DFT results

InN$_4$Y$_3$ (space group R$\bar{3}$m, No. 166) / HSE06 / computed largest gap near E$_F$: 1.894 eV / computed electronic gap between occupied and empty levels: 1.894 eV
wurtzite AlP (space group P63mc) / HSE06 / computed largest gap near E$_F$: 2.680 eV / computed electronic gap between occupied and empty levels: 2.680 eV; vs experiment: AlP (F-43m): band gap = 2.42 eV (298 K)
Hf$_2$Se$_6$Zr (space group P$\bar{3}$m1, No. 164) / r²SCANh / computed largest gap near E$_F$: 0.893 eV / computed electronic gap between occupied and empty levels: 0.893 eV
AlAs$_3$Ga$_2$ (space group P3m1, No. 156) / PBE / computed largest gap near E$_F$: 0.461 eV / computed electronic gap between occupied and empty levels: 0.461 eV
Mg$_2$Te$_5$Zn$_3$ (space group R3m, No. 160), phosphorus at the tellurium position (P$_{Te}$) (site 4 of 5), 1-in-20 replacement / r²SCAN / computed largest gap near E$_F$: 2.039 eV / computed electronic gap between occupied and empty levels: 0.000 eV
WS$_2$ (tungsten disulfide), arsenic at the sulfur position (As$_{S}$) in a sheet, 7.14% As substitution / PBE / computed largest gap near E$_F$: 1.643 eV / computed electronic gap between occupied and empty levels: 0.000 eV
AlGaN$_2$ (space group C222, No. 21), neutral gallium on the aluminum site (Ga$_{Al}$), in-plane biaxial strain of -0.5%, (110) orientation (pseudocubic {100}), 32-atom simulation cell / PBE / computed largest gap near E$_F$: 2.582 eV / computed electronic gap between occupied and empty levels: 2.582 eV
SiS2-type beryllium bromide / RPBE+D3 / computed largest gap near E$_F$: 5.643 eV / computed electronic gap between occupied and empty levels: 5.643 eV